Computed values

CaScCuSe3 (P21/m) by HISS => computed minimum direct band gap 1.676 eV, reciprocal of the direction-averaged inverse hole effective mass 0.582 m_0
intermetallic Ru2CoAg (#156) by r2SCAN => longitudinal acoustic velocity (polycrystalline average) 5.236 km s⁻¹, aggregate shear-wave velocity V_S 2.648 km s⁻¹, Debye temperature from elastic constants 367.6 K
Cd3HgSe4 (Pmn21) by LDA (remark: doubtful: the gap is so narrow that the bands may be crossed or inverted) => computed minimum direct band gap 0.055 eV
intermetallic MgScNi4 (#216), neutral V_Sc, 24-atom cell by HSE06 => D(E) averaged from about 0.4 eV below to about 0.4 eV above E_F 0.648 states/eV per atom
ordered AlP0.25As0.5Sb0.25 (100) surface (#121), 14.4 Å film by SG4 => CBM depth below vacuum 4.7 eV
2H-elemental silver by mBEEF => D(E) averaged from about 0.4 eV below to about 0.4 eV above E_F 0.270 states/eV per atom
calcium nickel oxide (Ca4NiO6) (#167), Se_O, 1 in 24 by HSE06 => computed largest E_g near the Fermi energy 2.057 eV, computed electronic gap between occupied and empty levels 2.057 eV, total magnetization of the cell 2 Bohr magnetons, maximum site-projected spin moment 0.886 Bohr magnetons
ordered Mg2RhSn0.5Ge0.5 (11-20) surface (#187), 4.4 Å film by HSE06 => workfunction 3.9 eV
ordered PtSSe0.6Te0.4 (#156), neutral H_i, 45-atom cell by LDA => D(E) averaged from about 0.4 eV below to about 0.4 eV above E_F 0.258 states/eV per atom
ordered In0.5Ga1.5NSb (11-20) surface (#160), 5.7 Å film by PBEsol => D(E) averaged from about 0.2 eV below to about 0.2 eV above E_F 0.101 states/eV per atom
FeSeO3F (#14), neutral Se_Fe, 48-atom cell by PBEsol (remark: not the ground state) => total magnetization of the cell 34 Bohr magnetons, maximum site-projected spin moment 3.855 Bohr magnetons
Y3PdZn3Si2 (P-62m), (10-10) surface, 11.7 Å film by PBEsol => specific surface energy 1.6 J/m2